{"formula": "amorphous HfO2", "case": "reaction Hf-O + NH3 → Hf-NH2 + H-O of one molecule with one Hf-O bond, at one 2.25 Å bond picked as typical, with the attacked Hf bonded to 6 O, and the leaving O to 3 Hf at angles of 106° and 140° to the bond", "xc": "r2SCAN+rVV10", "remark": "a learned potential made the glass; other bonds change too; the attacked bond doesn't fully break", "zero-point correction to the transition-state energy (relative to the free gas and the empty glass) [eV]": 0.03, "zero-point correction to the reaction energy (from the free gas and the empty glass) [eV]": 0.13}
{"formula": "adsorbate-free Cu2O(111)", "case": "ligand transfer O* + NbF5 → O-NbF4* + F*, which hands F to a top Cu atom (originally bonded to 1 O), A = 1.24 nm² per surface cell", "xc": "r2SCAN+rVV10", "zero-point correction to the transition-state energy (relative to the separated reactants) [eV]": -0.01, "zero-point correction to the reaction energy (from the separated reactants to the product) [eV]": -0.02}